Formula & Symmetry & Functional & Remark & Mixing energy relative to MgTeMoO6 and CaTeMoO6 in the P21212 structure [meV per atom] \\
\hline
CaMgTe2Mo2O12 & P-4 & LDA & doubtful: it includes the strain energy of another functional's geometry & -2.278 \\